MACE-MPA-0 (machine-learned potential) run on Sc5IrIn4 (P4/mmm) finished: volume = 22 A^3/atom
DFT-PBEsol run on CoCu3Al4 (P4/mmm) finished: volume = 12 A^3/atom
hybrid DFT (HSE06) run on perovskite bismuth indate (Pna21), +1.5% (100) biaxial strain finished: computed band gap E_g = 4.2 eV
DFT (r2SCAN) run on HfTiP (P-62m), -1% uniaxial strain parallel to [11-20] finished: a = 6.765 angstrom, cell length c = 3.629 angstrom, density = 8.967 g cm⁻³, mean NN distance = 2.577 angstrom, d_min(Hf–first shell) = 2.724 angstrom, d_max from Hf to its first coordination shell = 3.029 angstrom
N12 run on W3Ge (Pm-3n) finished: Poisson's ratio (Voigt–Reuss–Hill average) = 0.283, polycrystalline longitudinal sound velocity = 5.279 km/s, speed of sound (shear waves, polycrystal) = 2.906 km/s, Debye temperature from elastic wave velocities = 389.6 K
DFT-PBEsol run on Sc3Fe2Au (P4/mmm) finished: volume = 16 A^3/atom
hybrid DFT (HSE06) run on BaMo2O4 (I41/amd) finished: computed band gap E_g = 2.5 eV
DFT (r2SCAN) run on Ca3NbFe2S9 (P-3m1) finished: formation enthalpy = -1.1 eV atom⁻¹